Tm2O2(CN2) (P-3m1, No. 164), p-type conduction / HSE06 / Seebeck coefficient α for a doping density of 1e+18/cm³ at 300 K: 718 uV/K / Seebeck coefficient α for a doping density of 1e+19/cm³ at 300 K: 520 uV/K / Seebeck coefficient α for a doping density of 1e+20/cm³ at 300 K: 322 uV/K / Seebeck coefficient α for a doping density of 1e+21/cm³ at 300 K: 127 uV/K
Na3Ca2TaO6 (Fddd, No. 70), electron transport / r2SCAN + SOC / Seebeck coefficient α for a doping density of 1e+18/cm³ at 300 K: -542 uV/K / Seebeck coefficient α for a doping density of 1e+19/cm³ at 300 K: -346 uV/K / Seebeck coefficient α for a doping density of 1e+20/cm³ at 300 K: -174 uV/K / Seebeck coefficient α for a doping density of 1e+21/cm³ at 300 K: -77 uV/K
ThOs4As12 (Im-3, No. 204), p-type conduction / r2SCAN + SOC (remark: The undoped crystal's own electrons and holes change the coefficient by 10 μV/K or more up to 10¹⁸ per cm³ at 600 K and up to 10¹⁹ at 900 K, and the second set's often at heavier doping and lower temperature too. Those values hang on the gap, and on giving electrons and holes the same relaxation time. r2SCAN usually makes a gap too narrow. HSE06 gives these bands a gap of 0.65 eV) / Seebeck coefficient α for a doping density of 1e+18/cm³ at 300 K: 359 uV/K / Seebeck coefficient α for a doping density of 1e+19/cm³ at 300 K: 175 uV/K / Seebeck coefficient α for a doping density of 1e+20/cm³ at 300 K: 63 uV/K
Ba2AgCuS2F2 (P-4m2, No. 115), electron transport / r2SCAN + SOC / Seebeck coefficient α for a doping density of 1e+18/cm³ at 300 K: -379 uV/K / Seebeck coefficient α for a doping density of 1e+19/cm³ at 300 K: -191 uV/K / Seebeck coefficient α for a doping density of 1e+20/cm³ at 300 K: -59 uV/K
SrTi2O5 (Cmcm, No. 63), p-type conduction / r2SCAN + SOC / Seebeck coefficient α for a doping density of 1e+18/cm³ at 300 K: 635 uV/K / Seebeck coefficient α for a doping density of 1e+19/cm³ at 300 K: 437 uV/K / Seebeck coefficient α for a doping density of 1e+20/cm³ at 300 K: 240 uV/K / Seebeck coefficient α for a doping density of 1e+21/cm³ at 300 K: 63 uV/K
Ga(SO4)F (C2/c), electrons / r2SCAN + SOC / Seebeck coefficient α for a doping density of 1e+18/cm³ at 300 K: -407 uV/K / Seebeck coefficient α for a doping density of 1e+19/cm³ at 300 K: -216 uV/K / Seebeck coefficient α for a doping density of 1e+20/cm³ at 300 K: -70 uV/K
YBiSn2O7 (Imma, No. 74), electron transport / r2SCAN + SOC / Seebeck coefficient α for a doping density of 1e+18/cm³ at 300 K: -439 uV/K / Seebeck coefficient α for a doping density of 1e+19/cm³ at 300 K: -246 uV/K / Seebeck coefficient α for a doping density of 1e+20/cm³ at 300 K: -92 uV/K / Seebeck coefficient α for a doping density of 1e+21/cm³ at 300 K: -45 uV/K
Mg5CdO6 (C2/m), electrons / HSE06 + SOC / Seebeck coefficient α for a doping density of 1e+18/cm³ at 300 K: -353 uV/K / Seebeck coefficient α for a doping density of 1e+19/cm³ at 300 K: -168 uV/K / Seebeck coefficient α for a doping density of 1e+20/cm³ at 300 K: -47 uV/K